Calculated properties

Compound; Symmetry; Method; Remark; Optical absorption edge at 1 μm⁻¹ (direct transitions only) [eV]; Theoretical E_onset − E_g [eV]; Optical absorption edge at 10 μm⁻¹ (direct transitions only) [eV]; α_dir(589 nm) [per μm]; Limiting efficiency of a 0.5-micrometre-thick solar cell based on the direct absorption spectrum [%]
Y3AuO6; P-1; r2SCAN shifted to the HSE06 gap; -; 3.74; 0.13; 4.28; 0.00; 0.5
Na2YIO6; P2_1/c; r2SCAN shifted to the HSE06 gap; -; 5.02; 0.35; 5.87; 0.00; 0.0
Ni3(PO4)2; Cmce; r2SCAN+U shifted to the HSE06 gap; -; 5.14; 0.23; 5.53; 0.00; 0.0
MgScAlO4; R3m; r2SCAN shifted to the HSE06 gap; -; 6.19; 0.07; 6.36; 0.00; 0.0
CsPO2F2 (caesium difluorophosphate); Pnma; r2SCAN shifted to the HSE06 gap; -; 7.99; 0.74; 9.25; 0.00; 0.0
Li2Ni(PO4)F; Pnma; r2SCAN+U shifted to the HSE06 gap; -; 5.50; 0.10; 6.02; 0.00; 0.0
SrCo(SeO4)2; R-3; r2SCAN+U shifted to the HSE06 gap; -; 4.88; 0.67; 5.78; 0.00; 0.0
LiHoW2O8; P2/c; r2SCAN shifted to the HSE06 gap; 4f levels left out; 5.27; 0.17; 5.35; 0.00; 0.0
o-lithium manganese dioxide; -; r2SCAN+U shifted to the HSE06 gap; -; 3.60; 0.29; 4.99; 0.00; 0.9
U3O8 (uranium(V,VI) oxide); Cmcm; r2SCAN+U shifted to the HSE06 gap; -; 2.97; 0.00; 4.24; 0.00; 2.6
CuMgF5; C2/c; r2SCAN shifted to the HSE06 gap; -; 3.64; 0.09; 3.98; 0.00; 0.7
BaFe3(CO3)4; R3; r2SCAN+U shifted to the HSE06 gap; -; 3.91; 0.12; 6.18; 0.00; 0.1